perovskite-type SrTiO₃ in which calcium replaces 4 of the strontium atoms and zirconium replaces 4 of the titanium atoms in 8 formula units (one quasi-random cell, stress-free, space group P1) was studied in r2SCAN+rVV10 (remark: not checked against measurements), where its VBM O fraction equals 0.96, its fractional contribution of titanium to the conduction band edge equals 0.84, its fractional contribution of oxygen to the conduction band edge equals 0.07 and its fractional contribution of zirconium to the conduction band edge equals 0.07.
Within r2SCAN+rVV10, bismuth- and tantalum-doped TiO₂ anatase (1 Bi and 1 Ta in place of titanium in 16 formula units) (lowest arrangement found, stress-free, space group P1) (remark: not checked against measurements) is found to have a VBM O fraction of 0.65, a VBM Bi fraction of 0.24, a VBM Ti fraction of 0.10 and a fractional contribution of titanium to the conduction band edge of 0.96.
Within r2SCAN+rVV10, Ce-doped SrZrO₃ perovskite (1 Ce replacing Zr per 8 f.u.) (stress-free, space group P-1) (remark: not checked against measurements) is found to have a VBM O fraction of 0.84, a VBM Ce fraction of 0.12 and a fractional contribution of cerium to the conduction band edge of 0.99.
gallium- and vanadium-doped TiO₂ anatase (1 Ga and 1 V in place of titanium in 16 formula units) (lowest arrangement found, stress-free, space group P1) was studied in r2SCAN+rVV10 (remark: not checked against measurements), where its VBM O fraction equals 0.97, its fractional contribution of vanadium to the conduction band edge equals 0.55, its fractional contribution of titanium to the conduction band edge equals 0.31 and its fractional contribution of oxygen to the conduction band edge equals 0.14.
Within r2SCAN+rVV10, the Ruddlesden-Popper phase Ba₅Sn₄O₁₃ (stress-free, space group I4/mmm) (remark: not checked against measurements) is found to have a VBM O fraction of 0.99, a fractional contribution of tin to the conduction band edge of 0.63 and a fractional contribution of oxygen to the conduction band edge of 0.36.
Within r2SCAN+rVV10, a perovskite superlattice with BaTiO₃ and BaSnO₃ layered parallel to the (111) plane (2 and 2 cation planes in turn, stress-free, space group R-3m) (remark: not checked against measurements; its symmetry isn't settled) is found to have a VBM O fraction of 0.99, a fractional contribution of titanium to the conduction band edge of 0.86 and a fractional contribution of oxygen to the conduction band edge of 0.08.